Calculated properties

[transition-state theory on rev-vdW-DF2//r2SCAN+rVV10] Si(100)-(2×1), with one H on each dimer atom, carrying the product of RuO4 → RuO3* + O* (with further changes of bonds, opening one of the surface's Si-Si bonds, with one of its O inserted into a bond of the surface), H2 adsorbed, 1.18 nm² cell, gas at 10 Pa (remark: not checked against measurements; the precursor's own reaction is doubtful; the reference surface relaxed to a lower form): log10 of the equilibrium fractional coverage by the intact molecule, ignoring reactions (250 °C) = -7.6